Formula  Case  Theory  Remark  Adsorption energy relative to that on the clean surface (positive = destabilized) [eV]
NH₂NH adsorbate on Ru(0001) predosed with 1.3 dmpd per square nanometre  1.59 nm² cell, dmpd: 2,4-dimethylpentadienyl  optB88-vdW//rev-vdW-DF2  the same calculation in rev-vdW-DF2 missed its lab check on clean surfaces; the clean surface's cell may differ in width  0.30